First-principles data

With r²SCAN, we obtain for an O atom (bonded to 2 Ga; to 2 Ga and 1 Zn without the defect; 1.84 Å from the defect) at interstitial H (charge +1; as a hydroxyl; nearest metals In at 2.5 Å, In at 2.7 Å, Ga at 2.7 Å, Ga at 2.9 Å and In at 3.1 Å) in amorphous InGaZnO4 (remark: such values missed their lab check; a learned potential made the glass) a ¹⁷O NMR quadrupolar coupling parameter C_Q of -6.28 MHz and an EFG tensor asymmetry of 0.50.